Simulation summary

## Na₂CeMnSe₄ [P2/m, no. 10]
r2SCAN results
formation energy: -1.47 eV/atom

## Ba₂AgBi₃ [Pmm2, no. 25]
r2SCAN+rVV10 results
absorption of a small sphere in water (400 to 700 nm): 14 μm²/μm³
absorption of a small sphere in water (700 to 1350 nm): 5.8 μm²/μm³